First-principles data

r²SCAN predicts that a P atom occupying a Si lattice site next to a P atom occupying a Si lattice site (PSi–PSi) in β-Si3N4 (P63/m, #176) (remark: some electrons of P_Si–P_Si(-4) may be the host's own; P_Si–P_Si(-4) may not be converged) has an ε(4-/2-) − E_v of 4.75 eV. r²SCAN with HSE06 band edges predicts that the Cu self-interstitial (Cu_i) in lithium copper oxide (LiCuO) (I4/mmm, #139) has a no. of unpaired e⁻ (charge +1) of 0.00, a no. of unpaired e⁻ (charge 0) of 1 and a no. of unpaired e⁻ (charge -1) of 0.00. r²SCAN gives the (10-11) surface of TiS (P-6m2) (ending in Ti over S) a work function Φ of 2.9 eV. r²SCAN gives the (001) surface plane of iron copper antimonide (FeCuSb) (P4/nmm, #129) (Sb-terminated, with Cu beneath) a scalar surface stress ½ Tr f (positive if tensile) of 2.0 N/m.